Calculated properties

BiAgSeCl2 (space group Cmcm, No. 63) / hybrid DFT (HSE06) / theoretical E_g: 1.96 eV
CoFe3Sc2 (space group R-3m, No. 166) / DFT (PBE) / magnetization M: 1.01 μB/atom